Calculated properties

| Crystal | Method | Remark | Solute segregation energy from the preferred site in bulk iridium (negative for binding) [eV] |
|---|---|---|---|
| Cl diffusion along the Σ3 (112)[1-10] symmetric tilt grain boundary in fcc Ir | r2SCAN meta-GGA | this method missed its lab check | -1.52 |